We ran HSE06 hybrid DFT on Mo5 Nb1 Ta2 in #12 and found that its near-Fermi-level density of states (DOS, window half-width ≈ 0.2 eV) is 0.411 states/eV per atom, its isotropic shear modulus μ (Hill approximation) is 81.60 GPa, its Hill-averaged Young's modulus is 221.1 GPa, its isotropic Poisson ratio (VRH) is 0.355, its polycrystalline P-wave velocity is 5.503 km/s and its polycrystalline transverse sound velocity is 2.610 km/s.
We ran HSE06 hybrid DFT on Pt1 Rh2 in #139 and found that its near-Fermi-level density of states (DOS, window half-width ≈ 0.2 eV) is 1.019 states/eV per atom and its avg. Fermi velocity v_F is 5.730 10⁵ m/s.
We ran optB88-vdW on Au3 Pt1 in #12 (+2.4% biaxial strain in the (001) plane) (remark: doubtful: the average over energy may be far from the value at the Fermi level itself, and can even change the other way) and found that its near-Fermi-level density of states (DOS, window half-width ≈ 0.2 eV) is 0.368 states/eV per atom.
When Sb3S2 in I4/mmm is calculated with r2SCAN meta-GGA, the near-Fermi-level density of states (DOS, window half-width ≈ 0.2 eV) is 0.340 states/eV per atom.
We ran WC on RhPt2Sn in P4/mmm (+2.4% uniaxial strain along [110]) and found that its near-Fermi-level density of states (DOS, window half-width ≈ 0.2 eV) is 0.643 states/eV per atom and its avg. Fermi velocity v_F is 2.898 10⁵ m/s.
When Ir1 Pd1 Ti6 in #139 is calculated with r2SCAN meta-GGA, the near-Fermi-level density of states (DOS, window half-width ≈ 0.2 eV) is 1.058 states/eV per atom.
When ScNi5 in F-43m (+0.8% biaxial strain in the (111) plane) is calculated with DFT (PBEsol), the near-Fermi-level density of states (DOS, window half-width ≈ 0.2 eV) is 1.453 states/eV per atom, the E(ε) − E(0) is 1.656 meV atom⁻¹ and the mean in-plane stress (negative in compression) is 2.640 GPa.
We ran HSE06 hybrid DFT on MgRh5 in R32 (at 12 GPa) and found that its near-Fermi-level density of states (DOS, window half-width ≈ 0.2 eV) is 0.872 states/eV per atom.
We ran DFT-LDA on A15 Mo3Pt and found that its near-Fermi-level density of states (DOS, window half-width ≈ 0.2 eV) is 0.998 states/eV per atom.
We ran PBEsol+SOC on Cr1 Mo4 in #166 and found that its near-Fermi-level density of states (DOS, window half-width ≈ 0.2 eV) is 0.688 states/eV per atom.
We ran HSE06 hybrid DFT on Pb2Si3 in C2/m and found that its near-Fermi-level density of states (DOS, window half-width ≈ 0.2 eV) is 0.037 states/eV per atom.
We ran optB88-vdW on Pt2 Zn1 Zr1 in #225 and found that its near-Fermi-level density of states (DOS, window half-width ≈ 0.2 eV) is 0.517 states/eV per atom and its avg. Fermi velocity v_F is 6.739 10⁵ m/s.
When Ti2AlN in P63/mmc is calculated with HSE06 hybrid DFT, the near-Fermi-level density of states (DOS, window half-width ≈ 0.2 eV) is 0.357 states/eV per atom.
We ran BLYP on Ba1 Co1 La2 in #160 and found that its near-Fermi-level density of states (DOS, window half-width ≈ 0.2 eV) is 0.943 states/eV per atom and its avg. Fermi velocity v_F is 2.870 10⁵ m/s.
We ran HSE06 hybrid DFT on As2 Cu1 Ni1 in #164 and found that its near-Fermi-level density of states (DOS, window half-width ≈ 0.2 eV) is 0.264 states/eV per atom, its avg. Fermi velocity v_F is 8.568 10⁵ m/s, its isotropic shear modulus μ (Hill approximation) is 25.89 GPa, its Hill-averaged Young's modulus is 72.13 GPa, its c11 is 158.0 GPa and its c12 is 132.0 GPa.
When Mo4 N4 Zr1 in #87 is calculated with DFT (PBEsol), the near-Fermi-level density of states (DOS, window half-width ≈ 0.2 eV) is 0.475 states/eV per atom.
When Mo1 S4 Te1 in #10 (+3% biaxial strain in the (100) plane) is calculated with OFR2, the near-Fermi-level density of states (DOS, window half-width ≈ 0.2 eV) is 0.222 states/eV per atom, the DOS spin polarization near E_F is 98.97 % and the max. atomic spin moment m_s is 1.818 μ_B.
When Ge1 Nb1 Pt1 in #186 (on the lattice of ZrPtGe) is calculated with SOGGA, the near-Fermi-level density of states (DOS, window half-width ≈ 0.2 eV) is 1.039 states/eV per atom.
We ran DFT-LDA on Co1 Fe1 Si1 Ti1 in #216 (-0.75% biaxial strain in the (001) plane) and found that its near-Fermi-level density of states (DOS, window half-width ≈ 0.2 eV) is 0.694 states/eV per atom and its avg. Fermi velocity v_F is 1.837 10⁵ m/s.
We ran OFR2 on Mo5 Nb1 in #65 and found that its near-Fermi-level density of states (DOS, window half-width ≈ 0.2 eV) is 0.524 states/eV per atom.
We ran r2SCAN+D3(BJ)-ATM on Pt3 Ru1 in #139 (on the lattice of RuIr3) and found that its near-Fermi-level density of states (DOS, window half-width ≈ 0.2 eV) is 1.135 states/eV per atom and its avg. Fermi velocity v_F is 4.123 10⁵ m/s.
When rock-salt scandium monoselenide in #225 (+1.5% biaxial strain in the (110) plane) is calculated with WC+SOC, the near-Fermi-level density of states (DOS, window half-width ≈ 0.2 eV) is 0.648 states/eV per atom and the avg. Fermi velocity v_F is 6.194 10⁵ m/s.
We ran LAK on TiCuAl2 in P4/mmm and found that its near-Fermi-level density of states (DOS, window half-width ≈ 0.2 eV) is 0.431 states/eV per atom and its avg. Fermi velocity v_F is 5.007 10⁵ m/s.
When Pt5 Ru1 in #65 is calculated with HSE06 hybrid DFT, the near-Fermi-level density of states (DOS, window half-width ≈ 0.2 eV) is 1.079 states/eV per atom, the isotropic shear modulus μ (Hill approximation) is 84.81 GPa, the Hill-averaged Young's modulus is 231.6 GPa, the isotropic Poisson ratio (VRH) is 0.365, the polycrystalline P-wave velocity is 4.458 km/s and the polycrystalline transverse sound velocity is 2.054 km/s.